1. BaSiF6 in Fm-3m, (110) surface, 6.0 Å film: PET-MAD-S 1.6 (machine-learned potential) surface energy σ 0.5 J/m²
2. (11-20) rhombohedral LuBiO$_2$ surface in R-3m, thickness t = 6.8 Å: r²SCAN+D3(BJ) (remark: doubtful: it includes the strain energy of another functional's geometry) surface energy σ 1.2 J/m²
3. (100) tetragonal Ti$_2$Pt$_2$In surface in P4/mbm, thickness t = 7.4 Å: r²SCAN+SOC surface energy σ 2.0 J/m²
4. Sr4SnP in P4/mmm, (101) surface, 13.1 Å film: HSE06 (remark: doubtful: it includes the strain energy of another functional's geometry) surface energy σ 0.4 J/m²
5. (11-20) rhombohedral Hf$_3$NbN$_4$ surface in R-3m, thickness t = 6.3 Å: HISS (remark: doubtful: it includes the strain energy of another functional's geometry) surface energy σ 2.8 J/m²
6. (010) orthorhombic FeCo$_5$ surface in Cmmm, thickness t = 10.5 Å: r2SCAN surface energy σ 2.5 J/m²
7. CrMn2Ga in P4/mmm, (110) surface, 4.0 Å film: r2SCAN surface energy σ 2.0 J/m²
8. Ti3In in Fm-3m, (110) surface, 9.3 Å film: PBEsol (remark: doubtful: the cells may differ in a second way, such as a distortion that only some of them made, so their differences needn't come from the stated change) surface energy σ 1.5 J/m²
9. SrRuFeGe2 in I-4m2, (100) surface, 4.1 Å film: PBEsol surface energy σ 1.5 J/m²
10. (010) orthorhombic NbCoAs surface in Pnma, thickness t = 3.7 Å: HSE06 (remark: doubtful: it includes the strain energy of another functional's geometry) surface energy σ 1.9 J/m²
11. (11-20) trigonal Sc$_2$CuGa$_3$ surface in P3m1, thickness t = 8.4 Å: r2SCAN surface energy σ 1.6 J/m²
12. (100) orthorhombic MgZr$_3$ surface in Pmmn, thickness t = 10.3 Å: HSE12s (remark: doubtful: it includes the strain energy of another functional's geometry) surface energy σ 1.6 J/m²